HSE06 on r2SCAN geometries predicts that BAs (space group F-43m) doped with O to 1.1×10²¹ cm⁻³ (3.12% substitution of As) (host at its undoped r2SCAN lattice constants, regularly spaced neutral dopants with local mm2 symmetry, without spin-orbit effects) (remark: not checked against measurements; another form is close in energy, and other methods may prefer it) has a calculated centroid of the lowest majority-spin in-gap impurity band above the VBM of 0.45 eV, a calculated lowest majority-spin in-gap impurity band, lower edge relative to the valence band maximum of 0.33 eV, a calculated lowest majority-spin in-gap IB top above the VBM of 0.54 eV, an electron occupancy of the lowest spin-up (majority) impurity band in the gap of 100 %, an O contribution to the lowest impurity band within the band gap, majority-spin channel of 5 % and an O-neighbor weight of the lowest impurity band in the majority-spin gap of 46 %.
r²SCAN gives MgZnO2 (Pmc21) with Mo on 12.5% of the Zn sites (2.6×10²¹ cm⁻³) (ordered alloy, periodic array of neutral dopants, at the undoped r2SCAN lattice, site symmetry m, no spin-orbit coupling) (remark: not checked against measurements; the host is distorted throughout the cell; another form is close in energy, and other methods may prefer it; the valence band edge is ill-defined) a calculated centroid of the lowest majority-spin in-gap impurity band above the VBM of 1.65 eV, a calculated lowest majority-spin in-gap impurity band, lower edge relative to the valence band maximum of 1.17 eV, a calculated lowest majority-spin in-gap IB top above the VBM of 1.83 eV, an electron occupancy of the lowest spin-up (majority) impurity band in the gap of 100 %, a Mo contribution to the lowest impurity band within the band gap, majority-spin channel of 18 % and a Mo-neighbor weight of the lowest impurity band in the majority-spin gap of 5 %.